Calculated properties

HSE06 hybrid DFT gives ordered Ba0.5Sr0.5Cl2 (space group P4/mmm, no. 123) (remark: doubtful: it includes the strain energy of another functional's geometry) an excess enthalpy over a mechanical mixture of Fm-3m SrCl2 and Fm-3m BaCl2 of 7.782 meV atom⁻¹. HSE06 hybrid DFT gives BaSr3Cl8 (space group Pm-3m) (remark: doubtful: it includes the strain energy of another functional's geometry) an excess enthalpy over a mechanical mixture of Fm-3m SrCl2 and Fm-3m BaCl2 of 6.290 meV atom⁻¹. r2SCAN50 predicts that Ba3SrCl8 (space group Pm-3m) (remark: doubtful: it includes the strain energy of another functional's geometry) has an excess enthalpy over a mechanical mixture of Fm-3m SrCl2 and Fm-3m BaCl2 of 5.998 meV atom⁻¹.